Crystal  System  Method  Remark  Log10 of the forward rate constant in s⁻¹ (200 °C)  Log10 of the forward rate constant in s⁻¹ (300 °C)  Log10 of the forward rate constant in s⁻¹ (400 °C)
dissociation of adsorbed HCOOH to adsorbed HCOO and H on Mo(110) with 2.3 preadsorbed acetylacetonate ligands per nm²  1.75 nm² cell, acac: acetylacetonate  harmonic transition-state theory on RPBE//rev-vdW-DF2  the layer has a lower arrangement that the search missed; the reactant is unbound in this method, so this means little  9.7  10.3  10.7